Simulation summary

1. diffusion of Si along the Σ9 (221)[1-10] symmetric tilt grain boundary of fcc Ir: r²SCAN (remark: this method missed its lab check) substitutional Si energy relative to the most stable Si site there 0.17 eV, energy of the Si–vacancy complex on Ir sites above the most stable Si configuration there 1.28 eV, excess energy of interstitial or interstitialcy Si over the most favorable Si state there 0.00 eV